TiO2:In,F (rutile, 1 In_Ti + 1 F_O in 16 f.u.), lowest arrangement found, stress-free, space group Cm, the ideal rutile cell's axes a ≤ b | r2SCAN+rVV10 (remark: not checked against measurements; functionals disagree on how polar it is; undoped rutile TiO2 comes out much too soft; includes local shifts around the defects) | mean polar displacement of Ti along a 0.024 Å | mean polar displacement of Ti along b 0.024 Å | mean polar displacement of Ti along c 0.014 Å
reaction Mo((CH3)3CN)2(N(CH3)2)2* → Mo((CH3)3CN)(N(CH3)2)2* + (CH3)3CN* on Mo(321) precovered with 3.0 N(CH3)2 per nm², 1.67 nm² cell | rev-vdW-DF2 (remark: this method missed its lab check on clean surfaces' barriers; the program warned about an electronic state; an adsorbed state may be short-lived; the saddle has no imaginary mode on a rigid slab) | activation barrier from the adsorbed reactant 1.28 eV